{"compound": "NaBaScSi2O7", "space_group": "P21/m", "method": "r2SCAN with spin-orbit coupling, ΔSCF scaled to measurement", "Pb²⁺ ¹S₀ → ³P₁ (A band) absorption energy [eV]": 5.29}
{"compound": "ordered Ba0.5Sr0.5SiO3", "space_group": "P21", "method": "r2SCAN with spin-orbit coupling, ΔSCF scaled to measurement", "Pb²⁺ ¹S₀ → ³P₁ (A band) absorption energy [eV]": 4.90}